Computed values

InGa2Al5N8 (No. 25), neutral Al-site vacancy (site 3 of 4), relative to the pure elements, supercell of 32 atoms
functional: LDA
remark: doubtful: it includes the strain energy of another functional's geometry
formation energy: 6.99 eV

Sc3RuRh2Ga3 (No. 189), neutral Sc-site vacancy, 27-atom supercell
functional: HSE03
density of states within about 0.4 eV of the Fermi level: 0.549 states/eV per atom

PdCu2 (No. 139), (001) surface plane, film 4.5 angstroms in thickness
functional: r2SCAN
density of states within about 0.2 eV of the Fermi level: 0.387 states/eV per atom

Mn2Rh3Sb (No. 164)
functional: PBEsol+DMFT
largest lasting moment of a d shell in the paramagnet: 3.960 μB
largest instantaneous moment of a d shell: 4.055 μB